TbRhSb (space group P63mc) | r2SCAN | bulk modulus: 110 GPa
MoFeP₂ (space group P6₃/mmc), no spin | r2SCAN | bulk modulus: 221 GPa